DFT results

| crystal | symmetry | functional | electron effective mass [electron masses] |
|---|---|---|---|
| RbAu | Pm-3m | r²SCAN+rVV10 | 0.25 |